Computed values

crystal; system; method; remark; segregation energy from the same sort of site in bulk CoSi2 (negative if bound) (most stable site) [eV]
Mn substituting for Co at the Σ5 (310)[001] symmetric tilt grain boundary in fluorite CoSi2; 1.12 solute atoms per nm²; GGA-PBEsol; "not checked against measurements; a lower structure may exist"; -1.03